With rev-vdW-DF2, we obtain for the reaction Ni(iPr-amd)2* → Ni(iPr-amd)* + iPr-amd* on Ni-terminated δ-Ni2Si(100) (axes b < a < c) (iPr-amd: N,N'-diisopropylacetamidinate) (remark: this method puts whole depositions too far uphill) a ΔE of reaction with adsorbates at infinite separation of -1.84 eV.